First-principles data

Hf3TiC2N2 (No. 123), neutral carbon antisite on the nitrogen site (C_{N}), 32-atom supercell, elemental reference states | PBEsol | formation energy E_f: 1.77 eV
YRh4Ga2Al (R-3m), neutral Al-on-Rh antisite (14-fold site), 32-atom cell, from the pure elements | SevenNet-l3i5 (machine-learned potential) | formation energy E_f: -0.02 eV
In2Al2PSb3 (No. 115), neutral antimony antisite on the phosphorus site (Sb_{P}), 32-atom supercell, elemental reference states | PBEsol+D3 (remark: doubtful: it includes the strain energy of another functional's geometry) | formation energy E_f: 0.11 eV
hexagonal Na3P (P63/mmc), neutral Na vacancy (9-fold site), 24-atom cell, P-rich | BLYP | formation energy E_f: 0.59 eV
Y2InAlN4 (No. 6), neutral aluminum vacancy (V_{Al}), 32-atom supercell, elemental reference states | r2SCAN+D3(BJ)-ATM | formation energy E_f: 7.88 eV
Zr3Se4Te2, neutral selenium vacancy (V_{Se}) (site 1 of 2) in a sheet, 27-atom supercell, elemental reference states | r2SCAN | formation energy E_f: 3.27 eV
CaPdZn11 (P-1), neutral Zn vacancy (site 6 of 7), 26-atom cell, from the pure elements | r2SCAN | formation energy E_f: 0.82 eV
Cu4Al3 (No. 148), neutral aluminum vacancy (V_{Al}), 28-atom cell, Cu-rich growth conditions | PET-MAD-S 1.6 (machine-learned potential) | formation energy E_f: 0.33 eV
MgIn2Se4 (No. 111), neutral oxygen interstitial (O_{i}), 28-atom supercell, elemental reference states | revTPSS (remark: doubtful: it includes the strain energy of another functional's geometry) | formation energy E_f: -0.59 eV
InGaAs2 (No. 26), neutral arsenic vacancy (V_{As}) (site 2 of 2), 32-atom supercell, elemental reference states | LDA (remark: doubtful: it includes the strain energy of another functional's geometry) | formation energy E_f: 2.70 eV
SrLa2Ag2Al7 (No. 12), neutral aluminum vacancy (V_{Al}) (6-fold site), 36-atom supercell, elemental reference states | vdW-DF-cx (remark: doubtful: it includes the strain energy of another functional's geometry) | formation energy E_f: 2.20 eV
Ag6TeO8 (R-3), neutral Ag interstitial, 30-atom cell, from the pure elements | HSE06 (remark: doubtful: it includes the strain energy of another functional's geometry) | formation energy E_f: 0.77 eV
In2Ga4N5As (No. 143), neutral gallium vacancy (V_{Ga}) (4-fold site), 36-atom supercell, elemental reference states | HSE06 (remark: doubtful: it includes the strain energy of another functional's geometry) | formation energy E_f: 7.71 eV
Cu4In3AlO8 (No. 12), neutral interstitial oxygen (O_{i}), 32-atom supercell, elemental reference states | HSE06 (remark: doubtful: it includes the strain energy of another functional's geometry) | formation energy E_f: 0.04 eV
In2AlAsSb2 (No. 6), neutral aluminum antisite on the arsenic site (Al_{As}) (next to 2 Al and 2 In), 24-atom supercell, elemental reference states | BEEF-vdW (remark: doubtful: it includes the strain energy of another functional's geometry) | formation energy E_f: 1.99 eV
PdNb2S6 (No. 12), neutral hydrogen interstitial (H_{i}), 27-atom supercell, elemental reference states | LDA (remark: doubtful: it includes the strain energy of another functional's geometry) | formation energy E_f: -0.33 eV